DFT results

BaPd2Zn3 (P6/mmm), (11-21) surface by r2SCAN (remark: on (11−21), S next to Ba and Zn, H to Ba, Pd and Zn) → H2S dissociated-state energy with the fragments next to each other (r2SCAN meta-GGA) -1.39 eV
ZrPd4Au4(110) slab (I4/mmm, No. 139) by r2SCAN (remark: on (110), S next to Au and Pd, H to Au, Pd and Zr) → H2S dissociated-state energy with the fragments next to each other (r2SCAN meta-GGA) -0.72 eV
YPt3Al2(101) slab (Imma, No. 74) by r2SCAN (remark: on (101), S next to Al and Y, H to Pt) → H2S dissociated-state energy with the fragments next to each other (r2SCAN meta-GGA) -2.27 eV
Fe5Ni7(113) slab (P4/mmm, No. 123) by r2SCAN (remark: on (113), next to Fe and Ni) → H2S dissociated-state energy with the fragments next to each other (r2SCAN meta-GGA) -2.21 eV
W2NiB2(112) slab (Immm, No. 71) by r2SCAN (remark: on (112), next to W) → H2S dissociated-state energy with the fragments next to each other (r2SCAN meta-GGA) -2.15 eV
Ho2TaPt9(113) slab (P4/mmm, No. 123) by r2SCAN (remark: on (113), next to Ho and Pt) → H2S dissociated-state energy with the fragments next to each other (r2SCAN meta-GGA) -2.03 eV
Pt4Cu3Si (I4/mmm), (114) surface by r2SCAN (remark: on (114), next to Cu and Pt) → H2S dissociated-state energy with the fragments next to each other (r2SCAN meta-GGA) -1.59 eV
La2Pt6Al (R-3m), (0001) surface by r2SCAN (remark: on (0001), S next to La and Pt, H to Pt) → H2S dissociated-state energy with the fragments next to each other (r2SCAN meta-GGA) -2.55 eV
TmNiGa4(010) slab (Cmcm, No. 63) by r2SCAN (remark: on (010), S next to Tm, H to Ga and Tm) → H2S dissociated-state energy with the fragments next to each other (r2SCAN meta-GGA) -1.54 eV
Sr3Pd4In4(110) slab (I-43m, No. 217) by r2SCAN (remark: on the Pd side of (110), S next to Sr, H to Pd) → H2S dissociated-state energy with the fragments next to each other (r2SCAN meta-GGA) -1.71 eV
Sc6Ni5Ru(100) slab (Cmmm, No. 65) by r2SCAN (remark: on (100), S next to Ru and Sc, H to Ni and Sc) → H2S dissociated-state energy with the fragments next to each other (r2SCAN meta-GGA) -2.81 eV
Tm3Pd4Ge4(121) slab (Immm, No. 71) by r2SCAN (remark: on (121), next to Pd and Tm) → H2S dissociated-state energy with the fragments next to each other (r2SCAN meta-GGA) -1.61 eV
Zr10Ir3Pt3(0001) slab (P-62m, No. 189) by r2SCAN (remark: on the ZrPt side of (0001), S next to Zr, H to Pt and Zr) → H2S dissociated-state energy with the fragments next to each other (r2SCAN meta-GGA) -2.79 eV
CrNi2B4 (Immm), (112) surface by r2SCAN (remark: on (112), S next to B and Cr, H to B) → H2S dissociated-state energy with the fragments next to each other (r2SCAN meta-GGA) -1.20 eV
Er5Pd2Te(001) slab (I4/mcm, No. 140) by r2SCAN (remark: on (001), next to Er) → H2S dissociated-state energy with the fragments next to each other (r2SCAN meta-GGA) -5.83 eV
Mg2MnPd5 (Pbam), (201) surface by r2SCAN (remark: on (201), S next to Mn and Pd, H to Pd) → H2S dissociated-state energy with the fragments next to each other (r2SCAN meta-GGA) -1.63 eV
dinickel boride(211) slab (I4/mcm, No. 140) by r2SCAN (remark: on (211), S next to Ni, H to B and Ni) → H2S dissociated-state energy with the fragments next to each other (r2SCAN meta-GGA) -1.73 eV
L12 Pt3In(111) slab by r2SCAN (remark: on (111), S next to In and Pt, H to Pt) → H2S dissociated-state energy with the fragments next to each other (r2SCAN meta-GGA) -0.96 eV
Ni3Si4(110) slab (C2/m, No. 12) by r2SCAN (remark: on (110), S next to Ni and Si, H to Si) → H2S dissociated-state energy with the fragments next to each other (r2SCAN meta-GGA) -1.01 eV
BaThPd2P2(0001) slab (P6_3/mmc, No. 194) by r2SCAN (remark: on (0001), S next to Ba, H to P) → H2S dissociated-state energy with the fragments next to each other (r2SCAN meta-GGA) -1.85 eV
nickel monoboride(010) slab (Cmcm, No. 63) by r2SCAN (remark: on (010), S next to Ni, H to B and Ni) → H2S dissociated-state energy with the fragments next to each other (r2SCAN meta-GGA) -0.56 eV
PuPd8(301) slab (I4/mmm, No. 139) by r2SCAN (remark: on (301), S next to Pd and Pu, H to Pd) → H2S dissociated-state energy with the fragments next to each other (r2SCAN meta-GGA) -1.65 eV
LaPd2Ga2(112) slab (P4/nmm, No. 129) by r2SCAN (remark: on (112), S next to La and Pd, H to Ga, La and Pd) → H2S dissociated-state energy with the fragments next to each other (r2SCAN meta-GGA) -1.51 eV
Zr6PtBi2(10-10) slab (P-62m, No. 189) by r2SCAN (remark: on (10−10), next to Zr) → H2S dissociated-state energy with the fragments next to each other (r2SCAN meta-GGA) -4.54 eV